Relaxed structures from a DFT study of Cl substituting for Cu at the metastable form of the coincidence interface of Al-terminated θ-CuAl2(001) with Ta-terminated WC-type TaN(0001)

They can include metastable forms and reference structures, such as a clean host or a free molecule. Learned potentials proposed many of the starting structures, and made any amorphous part.

A slab (Al62Cu31N45Ta60), relaxed in r2SCAN with the first 48 atoms held:
198
Lattice="6.0007 6.0007 0 -12.0015 6.0007 0 0 0 35.87" pbc="T T F"
N 1.967 2.003 13.746
N -9.244 5.205 13.701
N -1.64 5.608 13.749
N 5.959 5.995 13.748
N -4.458 6.418 13.737
N -7.236 7.208 13.728
N -5.248 9.198 13.729
N -0.849 2.811 13.8
N -3.647 3.6 13.75
N 3.955 4.006 13.758
N -6.449 4.395 13.77
N 1.171 4.793 13.791
N 3.167 6.791 13.792
N 0.359 7.603 13.777
N -2.434 8.411 13.771
Ta -2.058 4.021 15.233
Ta -4.83 4.807 15.187
Ta -7.667 5.622 15.172
Ta -0.032 5.969 15.22
Ta -10.415 6.375 15.155
Ta -2.847 6.792 15.186
Ta 1.994 7.993 15.224
Ta -8.406 8.381 15.191
Ta -3.663 9.628 15.174
Ta -6.42 10.367 15.196
Ta -1.217 1.165 15.271
Ta 0.796 3.179 15.269
Ta 2.786 5.175 15.32
Ta -5.641 7.603 15.251
Ta -0.816 8.777 15.311
Cu -6.507 4.689 17.241
Cu -2.725 8.471 17.238
Cu -9.609 7.434 17.337
Cu -5.468 11.582 17.341
Cu -2.266 2.542 17.418
Cu -0.575 4.23 17.422
Al -4.4 3.554 17.631
Al -8.997 4.958 17.6
Al -4.42 6.395 17.588
Al -1.588 6.365 17.612
Al 1.157 6.792 17.597
Al -7.696 9.639 17.56
Al -7.13 7.01 17.697
Al -5.054 9.099 17.7
Al 0.059 1.906 17.804
Al 1.781 4.058 17.799
Al 3.898 6.176 17.794
Al -0.806 8.773 18.719
Ta -1.244 1.205 6.514
Ta 0.756 3.206 6.514
Ta -2.042 4.003 6.514
Ta -4.841 4.802 6.507
Ta 2.757 5.206 6.514
Ta -7.642 5.603 6.5
Ta -0.041 6.003 6.515
Ta -10.445 6.406 6.503
Ta -2.84 6.802 6.507
Ta -5.642 7.604 6.5
Ta 1.959 8.003 6.515
Ta -8.445 8.406 6.504
Ta -0.84 8.802 6.508
Ta -3.642 9.604 6.5
Ta -6.445 10.406 6.504
N 1.955 2.007 7.98
N -0.843 2.805 7.99
N -3.642 3.602 7.987
N 3.955 4.007 7.981
N -6.442 4.402 7.979
N 1.157 4.805 7.99
N -9.245 5.205 7.973
N -1.641 5.603 7.987
N 5.955 6.007 7.98
N -4.442 6.403 7.978
N 3.157 6.805 7.99
N -7.245 7.206 7.973
N 0.358 7.604 7.988
N -2.441 8.404 7.979
N -5.245 9.206 7.974
Ta -1.239 1.199 9.416
Ta 0.762 3.2 9.416
Ta -2.037 3.998 9.415
Ta -4.837 4.797 9.405
Ta 2.762 5.2 9.417
Ta -7.637 5.598 9.396
Ta -0.036 5.998 9.416
Ta -10.44 6.4 9.399
Ta -2.836 6.798 9.405
Ta -5.637 7.599 9.397
Ta 1.964 7.998 9.416
Ta -8.439 8.401 9.401
Ta -0.836 8.798 9.409
Ta -3.637 9.599 9.396
Ta -6.439 10.401 9.402
N -9.241 5.202 10.847
N 1.957 2.006 10.859
N -0.841 2.802 10.879
N -3.64 3.599 10.87
N 3.957 4.005 10.863
N -6.441 4.397 10.861
N 1.161 4.802 10.88
N -1.638 5.601 10.87
N 5.956 6.005 10.86
N -4.441 6.402 10.858
N 3.16 6.801 10.881
N -7.241 7.203 10.851
N 0.36 7.602 10.875
N -2.436 8.402 10.861
N -5.242 9.202 10.851
Ta -1.239 1.201 12.338
Ta 0.761 3.2 12.336
Ta -2.037 3.998 12.325
Ta -4.84 4.797 12.311
Ta 2.762 5.2 12.34
Ta -7.637 5.597 12.295
Ta -0.035 6 12.329
Ta -10.441 6.402 12.293
Ta -2.837 6.801 12.311
Ta -5.639 7.6 12.303
Ta 1.962 7.997 12.33
Ta -8.439 8.402 12.305
Ta -0.837 8.799 12.333
Ta -3.636 9.598 12.295
Ta -6.441 10.401 12.306
Cu -3.446 1.904 19.341
Cu -8.83 8.342 19.329
Cu -6.383 10.767 19.3
Cu -5.927 5.192 19.439
Cu 0.038 5.391 19.373
Cu -3.196 7.876 19.442
Al -1.924 3.875 19.834
Al -10.27 6.233 19.885
Al -1.147 1.072 20.359
Al 0.878 3.133 20.397
Al -8.309 4.283 20.597
Al -7.09 7.115 20.642
Al -5.145 9.041 20.61
Al 3.748 4.227 20.705
Al -3.857 5.822 20.719
Al -5.164 3.086 20.754
Al 1.9 6.07 20.762
Al -1.106 7.136 20.77
Cu -6.063 11.155 21.625
Cu -3.068 2.182 21.688
Cu -9.197 8.068 21.67
Cu -6.148 5.104 21.805
Cu -0.166 5.083 21.77
Cu -3.146 8.105 21.805
Al 0.797 1.162 22.858
Al -1.084 3.078 22.937
Al 3.855 6.111 22.884
Al -5.194 7.123 22.95
Al -7.099 9.056 22.881
Al -4.07 10.2 22.915
Al -4.077 4.185 23.028
Al 1.892 4.179 22.963
Al -8.198 6.06 22.973
Al -1.116 9.081 23.012
Al -2.19 6.06 23.059
Al 0.819 7.159 23.051
Cu -6.135 11.12 24.044
Cu -3.123 2.126 24.126
Cu -9.165 8.129 24.073
Cu -6.169 5.113 24.239
Cu -0.119 5.151 24.228
Cu -3.185 8.127 24.196
Al -5.286 9.046 25.104
Al -1.096 1.138 25.182
Al 3.736 4.227 25.152
Al -10.114 6.08 25.225
Al -5.153 3.034 25.254
Al 0.752 3.088 25.307
Al -2.168 4.186 25.252
Al -7.183 7.145 25.296
Al -8.252 4.154 25.385
Al -4.144 6.05 25.399
Al -1.163 7.164 25.367
Al 1.869 6.288 25.534
Cu -9.266 8.127 26.543
Cu -6.226 10.895 26.517
Cu -3.452 8.141 26.595
Cu -6.149 4.914 26.717
Cu -0.159 5.126 26.818
Cu 4.034 6.35 27.36
Al 0.622 0.915 27.511
Al -1.354 2.826 27.47
Al -3.795 4.086 27.452
Al -8.156 6.134 27.576
Al 0.344 7.751 27.633
Al -6.055 8.526 27.618
Al -4.119 10.423 27.674
Al -2.156 6.393 27.812
Al 3.808 3.945 27.877
Al 1.185 3.349 28.048
Al -1.676 9.343 27.994
Al -4.807 6.332 28.197
Cu -3.398 1.982 28.44
Al 1.879 5.756 28.373
Al -3.741 8.364 29.321

A slab (Al62ClCu30N45Ta60), relaxed in r2SCAN with the first 48 atoms held:
198
Lattice="6.0007 6.0007 0 -12.0015 6.0007 0 0 0 35.87" pbc="T T F"
N 1.967 2.003 13.746
N -9.244 5.205 13.701
N -1.64 5.608 13.749
N 5.959 5.995 13.748
N -4.458 6.418 13.737
N -7.236 7.208 13.728
N -5.248 9.198 13.729
N -0.849 2.811 13.8
N -3.647 3.6 13.75
N 3.955 4.006 13.758
N -6.449 4.395 13.77
N 1.171 4.793 13.791
N 3.167 6.791 13.792
N 0.359 7.603 13.777
N -2.434 8.411 13.771
Ta -2.058 4.021 15.233
Ta -4.83 4.807 15.187
Ta -7.667 5.622 15.172
Ta -0.032 5.969 15.22
Ta -10.415 6.375 15.155
Ta -2.847 6.792 15.186
Ta 1.994 7.993 15.224
Ta -8.406 8.381 15.191
Ta -3.663 9.628 15.174
Ta -6.42 10.367 15.196
Ta -1.217 1.165 15.271
Ta 0.796 3.179 15.269
Ta 2.786 5.175 15.32
Ta -5.641 7.603 15.251
Ta -0.816 8.777 15.311
Cu -6.507 4.689 17.241
Cu -2.725 8.471 17.238
Cu -9.609 7.434 17.337
Cu -5.468 11.582 17.341
Cu -2.266 2.542 17.418
Cu -0.575 4.23 17.422
Al -4.4 3.554 17.631
Al -8.997 4.958 17.6
Al -4.42 6.395 17.588
Al -1.588 6.365 17.612
Al 1.157 6.792 17.597
Al -7.696 9.639 17.56
Al -7.13 7.01 17.697
Al -5.054 9.099 17.7
Al 0.059 1.906 17.804
Al 1.781 4.058 17.799
Al 3.898 6.176 17.794
Al -0.806 8.773 18.719
Ta -1.244 1.205 6.514
Ta 0.756 3.206 6.514
Ta -2.042 4.003 6.514
Ta -4.841 4.802 6.507
Ta 2.757 5.206 6.515
Ta -7.642 5.603 6.5
Ta -0.041 6.003 6.515
Ta -10.445 6.406 6.503
Ta -2.84 6.802 6.507
Ta -5.642 7.604 6.5
Ta 1.959 8.003 6.515
Ta -8.445 8.406 6.504
Ta -0.84 8.802 6.508
Ta -3.642 9.604 6.5
Ta -6.445 10.406 6.504
N 1.955 2.007 7.98
N -0.843 2.805 7.99
N -3.642 3.603 7.987
N 3.955 4.007 7.981
N -6.442 4.402 7.979
N 1.157 4.805 7.99
N -9.245 5.205 7.973
N -1.641 5.603 7.987
N 5.955 6.007 7.98
N -4.442 6.403 7.978
N 3.157 6.805 7.991
N -7.245 7.206 7.974
N 0.359 7.604 7.988
N -2.441 8.404 7.979
N -5.245 9.206 7.974
Ta -1.239 1.199 9.416
Ta 0.762 3.2 9.416
Ta -2.037 3.998 9.415
Ta -4.837 4.797 9.406
Ta 2.762 5.2 9.417
Ta -7.637 5.598 9.396
Ta -0.036 5.998 9.416
Ta -10.44 6.4 9.399
Ta -2.836 6.798 9.405
Ta -5.637 7.599 9.397
Ta 1.964 7.998 9.416
Ta -8.439 8.401 9.401
Ta -0.836 8.798 9.41
Ta -3.637 9.599 9.396
Ta -6.439 10.401 9.402
N -9.241 5.202 10.846
N 1.957 2.007 10.859
N -0.841 2.802 10.879
N -3.64 3.599 10.871
N 3.957 4.005 10.863
N -6.441 4.398 10.861
N 1.161 4.802 10.88
N -1.638 5.602 10.87
N 5.955 6.005 10.86
N -4.441 6.402 10.858
N 3.16 6.801 10.881
N -7.241 7.203 10.851
N 0.36 7.602 10.876
N -2.436 8.402 10.861
N -5.242 9.202 10.851
Ta -1.239 1.201 12.338
Ta 0.761 3.2 12.336
Ta -2.038 3.999 12.325
Ta -4.84 4.797 12.311
Ta 2.763 5.199 12.34
Ta -7.637 5.597 12.295
Ta -0.035 6 12.329
Ta -10.441 6.402 12.293
Ta -2.837 6.801 12.311
Ta -5.639 7.6 12.303
Ta 1.962 7.996 12.33
Ta -8.439 8.402 12.305
Ta -0.837 8.799 12.333
Ta -3.636 9.598 12.295
Ta -6.441 10.401 12.306
Cu -3.439 1.881 19.319
Cu 0.05 5.394 19.337
Cu -6.388 10.772 19.332
Cu -5.939 5.209 19.435
Cu -3.208 7.879 19.435
Cu -8.836 8.335 19.37
Al -1.887 3.838 19.819
Al -10.264 6.226 19.892
Al -1.123 1.049 20.365
Al 0.92 3.097 20.415
Al -8.292 4.287 20.588
Al -5.141 9.057 20.641
Al -5.143 3.095 20.709
Al -3.852 5.819 20.7
Al 1.943 6.003 20.71
Al -7.083 7.126 20.684
Al -1.104 7.129 20.733
Al 3.806 4.165 20.803
Cu -3.058 2.139 21.64
Cu -0.175 5.043 21.679
Cu -6.032 11.161 21.696
Cu -6.133 5.106 21.796
Cu -9.148 8.044 21.789
Cu -3.14 8.115 21.788
Al -1.041 3.021 22.857
Al 3.889 6.062 22.914
Al 0.791 7.16 22.903
Al 0.877 1.142 22.978
Al 1.891 4.096 22.968
Al -4.056 4.157 22.989
Al -2.19 6.04 23.003
Al -5.171 7.129 22.957
Al -7.089 9.05 23.034
Al -1.111 9.088 22.972
Al -4.03 10.201 22.957
Al -8.166 6.078 23.073
Cu -3.088 2.092 24.017
Cu -0.153 5.097 24.101
Cu -6.084 11.122 24.149
Cu -6.104 5.091 24.204
Cu -3.133 8.088 24.177
Cu -9.113 8.128 24.341
Al 1.899 6.067 25.112
Al -5.155 2.96 25.223
Al -2.132 4.093 25.25
Al -5.179 9.054 25.167
Al -1.032 1.149 25.258
Al -1.112 7.132 25.308
Al 0.789 3.101 25.35
Al -8.17 4.146 25.373
Al 3.896 4.251 25.393
Al -4.054 5.994 25.375
Al -7.044 7.075 25.408
Al -10.083 6.092 25.452
Cu -3.152 1.98 26.462
Cu -6.021 4.885 26.629
Cu -0.153 5.073 26.648
Cu -3.302 8.053 26.578
Cu -5.987 10.981 26.65
Al -9.076 8.228 26.986
Al -1.001 2.859 27.49
Al -3.801 3.985 27.467
Al 2.124 4.922 27.493
Al 0.673 7.314 27.465
Cu 4.255 6.419 27.6
Al -2.086 6.163 27.724
Al -5.849 8.5 27.663
Al -3.826 10.326 27.678
Al -7.822 5.992 27.791
Al -1.281 9.038 27.802
Al 0.732 0.91 28.085
Al -4.747 6.234 28.239
Al -7.629 10.137 28.377
Al -3.417 8.217 29.259
Cl -10.823 6.611 30.181

A slab (Al62ClCu30N45Ta60), relaxed in r2SCAN with the first 48 atoms held:
198
Lattice="6.0007 6.0007 0 -12.0015 6.0007 0 0 0 35.87" pbc="T T F"
N 1.967 2.003 13.746
N -9.244 5.205 13.701
N -1.64 5.608 13.749
N 5.959 5.995 13.748
N -4.458 6.418 13.737
N -7.236 7.208 13.728
N -5.248 9.198 13.729
N -0.849 2.811 13.8
N -3.647 3.6 13.75
N 3.955 4.006 13.758
N -6.449 4.395 13.77
N 1.171 4.793 13.791
N 3.167 6.791 13.792
N 0.359 7.603 13.777
N -2.434 8.411 13.771
Ta -2.058 4.021 15.233
Ta -4.83 4.807 15.187
Ta -7.667 5.622 15.172
Ta -0.032 5.969 15.22
Ta -10.415 6.375 15.155
Ta -2.847 6.792 15.186
Ta 1.994 7.993 15.224
Ta -8.406 8.381 15.191
Ta -3.663 9.628 15.174
Ta -6.42 10.367 15.196
Ta -1.217 1.165 15.271
Ta 0.796 3.179 15.269
Ta 2.786 5.175 15.32
Ta -5.641 7.603 15.251
Ta -0.816 8.777 15.311
Cu -6.507 4.689 17.241
Cu -2.725 8.471 17.238
Cu -9.609 7.434 17.337
Cu -5.468 11.582 17.341
Cu -2.266 2.542 17.418
Cu -0.575 4.23 17.422
Al -4.4 3.554 17.631
Al -8.997 4.958 17.6
Al -4.42 6.395 17.588
Al -1.588 6.365 17.612
Al 1.157 6.792 17.597
Al -7.696 9.639 17.56
Al -7.13 7.01 17.697
Al -5.054 9.099 17.7
Al 0.059 1.906 17.804
Al 1.781 4.058 17.799
Al 3.898 6.176 17.794
Al -0.806 8.773 18.719
Ta -1.244 1.205 6.514
Ta 0.756 3.206 6.514
Ta -2.042 4.003 6.514
Ta -4.841 4.802 6.507
Ta 2.757 5.206 6.514
Ta -7.642 5.603 6.5
Ta -0.041 6.003 6.515
Ta -10.445 6.406 6.503
Ta -2.84 6.802 6.507
Ta -5.642 7.604 6.5
Ta 1.959 8.003 6.515
Ta -8.445 8.406 6.504
Ta -0.84 8.802 6.508
Ta -3.642 9.604 6.5
Ta -6.445 10.406 6.504
N 1.955 2.007 7.98
N -0.843 2.805 7.99
N -3.642 3.602 7.987
N 3.955 4.007 7.981
N -6.442 4.402 7.979
N 1.157 4.805 7.99
N -9.245 5.205 7.973
N -1.641 5.603 7.987
N 5.955 6.007 7.98
N -4.442 6.403 7.978
N 3.157 6.805 7.991
N -7.245 7.206 7.973
N 0.358 7.604 7.988
N -2.441 8.404 7.979
N -5.245 9.206 7.974
Ta -1.239 1.199 9.416
Ta 0.762 3.2 9.416
Ta -2.037 3.998 9.415
Ta -4.837 4.797 9.406
Ta 2.762 5.2 9.417
Ta -7.637 5.598 9.396
Ta -0.036 5.998 9.416
Ta -10.44 6.4 9.399
Ta -2.836 6.798 9.406
Ta -5.637 7.599 9.397
Ta 1.964 7.998 9.416
Ta -8.439 8.401 9.401
Ta -0.836 8.798 9.41
Ta -3.637 9.599 9.396
Ta -6.439 10.401 9.402
N -9.241 5.201 10.847
N 1.957 2.007 10.859
N -0.841 2.802 10.879
N -3.64 3.599 10.87
N 3.957 4.005 10.863
N -6.441 4.398 10.861
N 1.161 4.802 10.88
N -1.638 5.601 10.87
N 5.955 6.005 10.86
N -4.441 6.402 10.858
N 3.16 6.801 10.881
N -7.241 7.203 10.851
N 0.36 7.602 10.875
N -2.436 8.402 10.861
N -5.242 9.202 10.852
Ta -1.239 1.201 12.338
Ta 0.761 3.2 12.336
Ta -2.037 3.999 12.325
Ta -4.84 4.797 12.311
Ta 2.763 5.199 12.34
Ta -7.637 5.597 12.295
Ta -0.034 6 12.329
Ta -10.441 6.402 12.293
Ta -2.837 6.801 12.311
Ta -5.639 7.6 12.303
Ta 1.962 7.997 12.33
Ta -8.439 8.402 12.305
Ta -0.837 8.799 12.333
Ta -3.636 9.598 12.295
Ta -6.441 10.4 12.306
Cu -3.445 1.908 19.339
Cu 0.044 5.395 19.346
Cu -8.806 8.342 19.335
Cu -6.392 10.783 19.322
Cu -5.95 5.181 19.45
Cu -3.233 7.87 19.431
Al -1.928 3.878 19.839
Al -10.27 6.239 19.9
Al -1.145 1.073 20.365
Al 0.9 3.109 20.374
Al -8.303 4.256 20.609
Al -5.148 9.059 20.632
Al -3.884 5.805 20.721
Al 1.907 6.042 20.736
Al -7.061 7.117 20.666
Al -1.139 7.125 20.738
Al -5.175 3.08 20.755
Al 3.778 4.196 20.763
Cu -3.086 2.138 21.692
Cu -0.204 5.039 21.693
Cu -9.17 8.031 21.677
Cu -6.045 11.17 21.666
Cu -6.15 5.093 21.83
Cu -3.168 8.083 21.799
Al 0.864 1.166 22.911
Al -1.085 3.014 22.899
Al 1.872 4.092 22.91
Al 3.837 6.053 22.923
Al 0.758 7.18 22.943
Al -2.219 6.034 23.016
Al -8.193 6.061 23.005
Al -5.206 7.108 22.995
Al -7.074 9.057 22.958
Al -1.156 9.078 23.003
Al -4.052 10.162 22.968
Al -4.106 4.163 23.065
Cu -3.147 2.093 24.093
Cu -0.173 5.078 24.084
Cu -9.127 8.156 24.142
Cu -6.106 11.145 24.067
Cu -3.199 8.049 24.206
Cu -6.171 5.104 24.289
Al 1.895 6.025 25.115
Al -5.244 9.084 25.23
Al -1.099 1.177 25.263
Al -5.204 3.013 25.312
Al -2.149 4.056 25.318
Al 3.864 4.128 25.333
Al -9.995 6.17 25.305
Al -7.232 7.132 25.347
Al -1.143 7.139 25.324
Al 0.903 3.077 25.361
Al -4.101 5.959 25.447
Al -2.235 10.089 25.357
Cu -5.968 11.226 26.432
Cu -0.072 5.089 26.497
Cu -3.16 1.854 26.621
Cu -3.305 7.998 26.64
Cu -6.12 5.199 26.85
Al 0.855 1.271 27.536
Al -3.91 3.907 27.531
Al -8.356 5.939 27.57
Al 0.545 7.384 27.567
Al -5.886 7.899 27.581
Al -1.093 3.064 27.7
Al 2.371 5.326 27.655
Al -4.195 10.115 27.676
Al -2.023 6.082 27.789
Cu 4.536 6.569 27.807
Al -1.385 9.249 27.861
Al -7.312 10.044 28.014
Al -4.544 6.004 28.718
Al 0.1 5.114 29.081
Cl -9.457 7.405 29.125
Al -3.348 8.186 29.297

A slab (Al62Cu31N45Ta60), relaxed in r2SCAN with the first 48 atoms held:
198
Lattice="6.0007 6.0007 0 -12.0015 6.0007 0 0 0 35.87" pbc="T T F"
N 1.967 2.003 13.746
N -9.244 5.205 13.701
N -1.64 5.608 13.749
N 5.959 5.995 13.748
N -4.458 6.418 13.737
N -7.236 7.208 13.728
N -5.248 9.198 13.729
N -0.849 2.811 13.8
N -3.647 3.6 13.75
N 3.955 4.006 13.758
N -6.449 4.395 13.77
N 1.171 4.793 13.791
N 3.167 6.791 13.792
N 0.359 7.603 13.777
N -2.434 8.411 13.771
Ta -2.058 4.021 15.233
Ta -4.83 4.807 15.187
Ta -7.667 5.622 15.172
Ta -0.032 5.969 15.22
Ta -10.415 6.375 15.155
Ta -2.847 6.792 15.186
Ta 1.994 7.993 15.224
Ta -8.406 8.381 15.191
Ta -3.663 9.628 15.174
Ta -6.42 10.367 15.196
Ta -1.217 1.165 15.271
Ta 0.796 3.179 15.269
Ta 2.786 5.175 15.32
Ta -5.641 7.603 15.251
Ta -0.816 8.777 15.311
Cu -6.507 4.689 17.241
Cu -2.725 8.471 17.238
Cu -9.609 7.434 17.337
Cu -5.468 11.582 17.341
Cu -2.266 2.542 17.418
Cu -0.575 4.23 17.422
Al -4.4 3.554 17.631
Al -8.997 4.958 17.6
Al -4.42 6.395 17.588
Al -1.588 6.365 17.612
Al 1.157 6.792 17.597
Al -7.696 9.639 17.56
Al -7.13 7.01 17.697
Al -5.054 9.099 17.7
Al 0.059 1.906 17.804
Al 1.781 4.058 17.799
Al 3.898 6.176 17.794
Al -0.806 8.773 18.719
Ta -1.244 1.205 6.514
Ta 0.756 3.206 6.514
Ta -2.042 4.003 6.514
Ta -4.841 4.802 6.507
Ta 2.757 5.206 6.515
Ta -7.642 5.603 6.5
Ta -0.041 6.003 6.515
Ta -10.445 6.406 6.503
Ta -2.84 6.802 6.507
Ta -5.642 7.604 6.5
Ta 1.959 8.003 6.515
Ta -8.445 8.406 6.504
Ta -0.84 8.802 6.508
Ta -3.642 9.604 6.5
Ta -6.445 10.406 6.504
N 1.955 2.007 7.98
N -0.843 2.805 7.99
N -3.642 3.603 7.987
N 3.955 4.007 7.981
N -6.442 4.402 7.979
N 1.157 4.805 7.99
N -9.245 5.205 7.973
N -1.641 5.603 7.987
N 5.955 6.007 7.98
N -4.442 6.403 7.978
N 3.157 6.805 7.991
N -7.245 7.206 7.974
N 0.359 7.604 7.989
N -2.441 8.404 7.979
N -5.245 9.206 7.974
Ta -1.239 1.199 9.416
Ta 0.762 3.2 9.416
Ta -2.037 3.998 9.415
Ta -4.837 4.797 9.406
Ta 2.762 5.2 9.418
Ta -7.637 5.598 9.396
Ta -0.036 5.998 9.416
Ta -10.44 6.4 9.399
Ta -2.836 6.798 9.406
Ta -5.637 7.599 9.397
Ta 1.964 7.998 9.416
Ta -8.439 8.401 9.402
Ta -0.836 8.798 9.41
Ta -3.637 9.599 9.396
Ta -6.439 10.401 9.402
N -9.241 5.202 10.847
N 1.957 2.007 10.859
N -0.841 2.802 10.879
N -3.64 3.599 10.87
N 3.957 4.005 10.863
N -6.441 4.398 10.861
N 1.161 4.802 10.88
N -1.638 5.602 10.87
N 5.955 6.005 10.86
N -4.441 6.402 10.858
N 3.16 6.801 10.881
N -7.241 7.203 10.851
N 0.36 7.602 10.876
N -2.436 8.402 10.861
N -5.242 9.202 10.852
Ta -1.239 1.201 12.338
Ta 0.761 3.2 12.337
Ta -2.038 3.999 12.325
Ta -4.84 4.797 12.311
Ta 2.763 5.199 12.34
Ta -7.637 5.597 12.295
Ta -0.035 6 12.329
Ta -10.441 6.402 12.294
Ta -2.837 6.801 12.311
Ta -5.639 7.6 12.303
Ta 1.962 7.996 12.33
Ta -8.439 8.402 12.305
Ta -0.837 8.799 12.333
Ta -3.636 9.598 12.295
Ta -6.441 10.401 12.306
Cu -3.446 1.916 19.35
Cu 0.046 5.401 19.349
Cu -8.82 8.347 19.321
Cu -6.396 10.784 19.317
Cu -5.924 5.176 19.449
Cu -3.231 7.877 19.434
Al -1.9 3.86 19.814
Al -10.277 6.233 19.879
Al -1.157 1.075 20.384
Al 0.881 3.105 20.386
Al -8.322 4.278 20.605
Al -7.083 7.101 20.641
Al -5.159 9.047 20.623
Al 3.749 4.208 20.738
Al -3.877 5.817 20.738
Al -5.187 3.077 20.769
Al 1.892 6.067 20.753
Al -1.133 7.135 20.751
Cu -9.183 8.023 21.649
Cu -3.106 2.168 21.715
Cu -0.214 5.056 21.697
Cu -6.076 11.141 21.656
Cu -6.155 5.099 21.828
Cu -3.166 8.111 21.795
Al 0.818 1.144 22.848
Al -1.084 3.027 22.901
Al 1.857 4.108 22.904
Al 3.832 6.09 22.92
Al -7.093 9.037 22.917
Al -8.205 6.039 22.993
Al -2.221 6.077 23.045
Al -5.195 7.119 22.994
Al 0.773 7.177 22.998
Al -1.156 9.091 23.031
Al -4.093 10.161 22.977
Al -4.113 4.183 23.093
Cu -3.147 2.107 24.123
Cu -0.175 5.09 24.091
Cu -9.175 8.098 24.067
Cu -6.154 11.123 24.063
Cu -3.196 8.1 24.206
Cu -6.184 5.104 24.269
Al 3.783 4.143 25.204
Al 0.781 3.04 25.265
Al -2.219 4.122 25.315
Al 1.883 6.05 25.274
Al -10.124 6.058 25.252
Al -7.169 7.158 25.33
Al -5.248 9.087 25.284
Al -1.123 1.136 25.355
Al -5.203 3.064 25.404
Al -8.223 4.14 25.444
Al -4.168 6.033 25.447
Al -1.107 7.171 25.354
Cu -0.191 5.103 26.488
Cu -9.187 8.122 26.535
Cu -6.159 11.129 26.503
Cu -3.1 2.072 26.583
Cu -3.211 8.07 26.616
Cu -6.176 5.155 26.836
Cu 3.562 5.773 27.198
Al -8.421 6.001 27.542
Al 0.817 1.117 27.558
Al -2.283 5.867 27.568
Al -5.63 7.61 27.593
Al -1.045 3.002 27.672
Al 1.797 4.092 27.671
Al -1.033 8.898 27.709
Al 1.048 6.934 27.785
Al -7.457 9.475 27.757
Al -4.29 10.145 27.758
Al -4.311 3.635 27.901
Al -4.512 5.818 29.105
Al -0.255 5.106 29.185
Al -3.191 8.091 29.16
